First-principles data

crystal	symmetry	theory	absorption cross section per unit volume of a small sphere in water from 400 to 700 nm [μm²/μm³]	absorption cross section per unit volume of a small sphere in water from 700 to 1350 nm [μm²/μm³]
TiTaSi	Fddd	DFT (r2SCAN)	12	4.9
Ti5MoRh4	P4/mmm	DFT (r2SCAN)	11	4.7
tetragonal spinel CuRh2O4	-	DFT (r2SCAN)	10	4.7
CaCuIn2	Cmcm	DFT (r2SCAN)	14	5.5
HfTa2Sn	P21/m	DFT (r2SCAN)	14	5.4
Pd8In2Bi	C2/m	DFT (r2SCAN)	21	5.4
Sr3CoMn2O9	C2/m	r2SCAN+U	18	1.7
Sc4PdGa2Al	R-3m	DFT (r2SCAN)	16	5.7